DFT results

Formula  Theory  Distance to the nearest Al atom (at its lowest site) [Å]  Height above the clean surface's outermost atom (at its lowest site) [Å]  Bader charge (at its lowest site) [e]  Magnitude of its Hirshfeld spin moment (at its lowest site) [μB]  Energy in the hcp hollow less that in the fcc hollow [eV]
single adsorbed silver atom on (111)-oriented aluminum strained 3% in biaxial tension  r2SCAN+rVV10  2.57  1.87  -0.96  0.00  0.015